## Ru(Me-amd)2(CO)2 adsorbed on Al-terminated RuAl(100) precovered with 13.6 H per nm², 1.61 nm² cell, Me-amd: N,N'-dimethylacetamidinate
rev-vdW-DF2 results
closest Ru(ads)–Al(surf) contact: 2.93 Å
closest N(ads)–Al(surf) contact: 1.96 Å
closest C(ads)–Al(surf) contact: 2.04 Å
closest O(ads)–Al(surf) contact: 1.98 Å
length of the longest Ru-N bond within the adsorbed species: 2.11 Å
length of the longest C-N bond within the adsorbed species: 1.47 Å